First-principles data

| Crystal | Case | Functional | Result |
|---|---|---|---|
| vanadium–gold neutral-atom pair in isolation | in the lowest electronic state located | scalar-relativistic r²SCAN | energy of the highest occupied orbital at an internuclear distance of 2.2 Å -4.33 eV |
| magnesium–tungsten neutral-atom pair in isolation | in the lowest electronic state located | scalar-relativistic r²SCAN | energy of the highest occupied orbital at an internuclear distance of 0.6 Å -5.22 eV; energy of the highest occupied orbital at an internuclear distance of 0.7 Å -4.71 eV; energy of the highest occupied orbital at an internuclear distance of 0.8 Å -4.12 eV; energy of the highest occupied orbital at an internuclear distance of 0.9 Å -3.59 eV; energy of the highest occupied orbital at an internuclear distance of 1 Å -3.51 eV; energy of the highest occupied orbital at an internuclear distance of 1.1 Å -3.02 eV |